Calculations on Sr4P2O (P21/m) with r²SCAN+rVV10 yield a mean Bader charge (Sr) of 1.41 e, a mean Bader charge (P) of -2.07 e and a mean Bader charge (O) of -1.49 e.
With r²SCAN, we obtain for MgCoIrGa (F-43m) an interband ε2 (0.5 eV) of 26, an interband ε2 (0.75 eV) of 27, an interband ε2 (1 eV) of 25, an interband ε2 (1.25 eV) of 34, an interband ε2 (1.5 eV) of 40 and an interband ε2 (2 eV) of 22.